DFT results

[RPBE//r2SCAN+rVV10] amorphous GaF3 (a-GaF3), reaction Ga* + F* + HCl(g) → GaCl* + HF(g) at a top Ga atom (originally bonded to 5 F), 1.39 nm² cell (remark: not checked against measurements; one site of one small amorphous model): ligand uptake energy (negative = exothermic) = -0.33 eV
[HSE06-D3(BJ)//r2SCAN+rVV10] LaF3(0001) surface, reaction La(OCH3)2* + F* + CH3OH(g) → La(OCH3)3* + HF(g) at a top La atom (originally bonded to 9 F), 1.33 nm² cell (remark: not checked against measurements): ligand uptake energy (negative = exothermic) = 0.58 eV